DFT results

crystal	symmetry	case	method	remark	result
ZrScF6	#225	Lu at the Zr position (Lu_Zr), 1 in 4	DFT (PBEsol)	-	density of states within about 0.4 eV of the Fermi level 0.513 states/eV per atom
VNbMo2Se8	#25	-	PBEsol+DMFT	-	computed band gap 0.00 eV
TiHfSr2O6	#12	neutral F at an interstitial site (F_i), 30-atom cell, from the pure elements	GAM	doubtful: it includes the strain energy of another functional's geometry	defect formation energy 0.02 eV
Sc6Sb3AsSe2	C2/m	-	hybrid DFT (HSE06)	doubtful: it includes the strain energy of another functional's geometry	energy of formation -1.43 eV/atom
ZnLiPO4	#82	(100) facet, 11.8 Å film	vdW-DF3-opt1	-	computed smallest direct gap 3.906 eV
Pt3Nb2	#12	Fe at the Pt position (Fe_Pt) (next to 8 Nb and 4 Pt), 1 in 21	N12	-	density of states within about 0.4 eV of the Fermi level 0.721 states/eV per atom
Hf2Ni3	Cmce	-	PET-OMat-S (machine-learned potential)	-	energy of formation -0.44 eV/atom
beta-Y2Si2O7	#12	B at the Si position (B_Si), 1 in 6	TM	-	net spin moment of the cell 1 μB; largest spin moment on one atom 0.577 μB
Sr2Sb2Te	#139	(100) facet, 8.6 Å film	hybrid DFT (HSE06)	doubtful: it includes the strain energy of another functional's geometry	surface energy 0.41 J/m2
Al2NiRhLa	#129	-	BEEF-vdW	doubtful: it includes the strain energy of another functional's geometry	energy of formation -0.73 eV/atom
CaCuF5	C2/c	Na substituting for Ca, 1 in 4	DFT (r2SCAN)	not the ground state	substitution energy 7.00 eV
HfTa2WC4	P2/m	-	hybrid DFT (HSE06)	-	density of states within about 0.4 eV of the Fermi level 0.256 states/eV per atom